DFT results

Formula, Method, Remark, Hole barrier from the lower sheet into the upper [eV]
vertical PtSTe/MoSTe heterostructure of monolayers, r²SCAN+rVV10 with HSE06 band edges, this method failed a lab check: barrier for holes, 0.118
MoSTe on MoTeSe, r²SCAN+rVV10 with HSE06 band edges, this method failed a lab check: barrier for holes, -0.929
vertical Sb2Te3/BiOI heterostructure of monolayers, r²SCAN+rVV10 with HSE06 band edges, this method failed a lab check: barrier for holes, -1.653
vertical MoSe2/PtSe2 heterostructure of monolayers, r²SCAN+rVV10 with HSE06 band edges, this method failed a lab check: barrier for holes, -0.194
vertical W0.75Mo0.25Te2/PtTeSe heterostructure of monolayers, r²SCAN+rVV10 with HSE06 band edges, this method failed a lab check: barrier for holes, -0.564
vertical W0.25Mo0.75Te2/InSe heterostructure of monolayers, r²SCAN+rVV10 with HSE06 band edges, this method failed a lab check: barrier for holes, -1.411
vertical WSe2/ZrNI heterostructure of monolayers, r²SCAN+rVV10 with HSE06 band edges, this method failed a lab check: barrier for holes, -0.150
Mo0.75W0.25Te2 on MoS2, r²SCAN+rVV10 with HSE06 band edges, this method failed a lab check: barrier for holes, -1.183